{"formula": "monoclinic CdK2Br2Cl2", "sg": "C2/m", "xc": "DFT (PBEsol)", "remark": "without LO-TO splitting", "highest optical phonon frequency at Γ [cm-1]": 231}
{"formula": "orthorhombic sodium aluminum iodide (Na2AlI3)", "sg": "Immm", "xc": "DFT (PBEsol)", "remark": "without LO-TO splitting", "highest optical phonon frequency at Γ [cm-1]": 149}
{"formula": "monoclinic Nb10CoRh intermetallic", "sg": "C2/m", "case": "(100) plane strained biaxially by +3%, remaining dimensions unchanged", "xc": "PET-OMat-S (machine-learned potential)", "remark": "without LO-TO splitting", "highest optical phonon frequency at Γ [cm-1]": 214}
{"formula": "CaCuAs", "sg": "P63/mmc", "xc": "DFT (PBEsol)", "remark": "without LO-TO splitting", "highest optical phonon frequency at Γ [cm-1]": 244}
{"formula": "orthorhombic V5Sn intermetallic", "sg": "Cmmm", "xc": "DFT (PBEsol)", "remark": "without LO-TO splitting", "highest optical phonon frequency at Γ [cm-1]": 336}
{"formula": "trigonal ordered Mg0.5Hg0.5Te", "sg": "P3m1", "xc": "DFT (PBEsol)", "remark": "without LO-TO splitting", "highest optical phonon frequency at Γ [cm-1]": 243}
{"formula": "triclinic HfNb3AuIn intermetallic", "sg": "P1", "xc": "DFT (PBEsol)", "remark": "without LO-TO splitting", "highest optical phonon frequency at Γ [cm-1]": 220}
{"formula": "trigonal strontium magnesium phosphide (SrMg5P4)", "sg": "P-3m1", "xc": "SevenNet-0+D3(BJ) (machine-learned potential)", "remark": "without LO-TO splitting", "highest optical phonon frequency at Γ [cm-1]": 308}
{"formula": "Lu2BiSbO6", "sg": "R3", "case": "-1% biaxial strain in the (0001) plane", "xc": "r2SCAN meta-GGA", "remark": "without LO-TO splitting", "highest optical phonon frequency at Γ [cm-1]": 698}
{"formula": "tetragonal HfAu5Al intermetallic", "sg": "P4/mmm", "xc": "DFT (PBEsol)", "remark": "without LO-TO splitting", "highest optical phonon frequency at Γ [cm-1]": 292}
{"formula": "tetragonal Pd4Ni intermetallic", "sg": "I4/mmm", "case": "uniaxially strained by +2% along [110]", "xc": "MACE-MPA-0 (machine-learned potential)", "remark": "without LO-TO splitting", "highest optical phonon frequency at Γ [cm-1]": 219}
{"formula": "hexagonal scandium silver oxide (ScAgO2)", "sg": "P6_3/mmc", "case": "(0001) in-plane biaxial strain of -1%", "xc": "DFT (PBEsol)", "remark": "without LO-TO splitting", "highest optical phonon frequency at Γ [cm-1]": 676}
{"formula": "tetragonal AgZr2Al intermetallic", "sg": "P4/mmm", "xc": "PET-OMAD-S (machine-learned potential)", "remark": "without LO-TO splitting", "highest optical phonon frequency at Γ [cm-1]": 321}
{"formula": "cubic iron germanide (Fe3Ge)", "sg": "Fm-3m", "case": "uniaxially strained by -1.2% along [111]", "xc": "r2SCAN meta-GGA", "remark": "without LO-TO splitting", "highest optical phonon frequency at Γ [cm-1]": 295}
{"formula": "tetragonal barium gallium aluminum selenide (BaGaAlSe4)", "sg": "P4/nbm", "case": "(001) plane strained biaxially by +1.5%, remaining dimensions unchanged", "xc": "DFT (PBEsol)", "remark": "without LO-TO splitting", "highest optical phonon frequency at Γ [cm-1]": 389}
{"formula": "cubic MgTiCu2 intermetallic", "sg": "Fm-3m", "xc": "PET-OMAD-S (machine-learned potential)", "remark": "without LO-TO splitting", "highest optical phonon frequency at Γ [cm-1]": 304}